Computed values

Calculations on Rh on In's site in bixbyite In2O3 (Ia-3) (charge +2, spin 1, on the In site with 6 O at a mean 2.18 Å, about Ci symmetry, nucleus: Rh with 6 O at 1.87 to 2.03 Å, part of the defect and with the most spin) with HSE06 (remark: transition-metal guests' couplings missed their lab check; the orbital term is left out, and may be large) yield a smallest-magnitude principal value of the ¹⁰³Rh hyperfine tensor of 14.0 MHz, an intermediate-magnitude principal value of the ¹⁰³Rh hyperfine tensor of 44.1 MHz, a largest-magnitude principal value of the ¹⁰³Rh hyperfine tensor of 46.3 MHz and a core-polarisation contribution to the isotropic ¹⁰³Rh hyperfine constant of 12.9 MHz.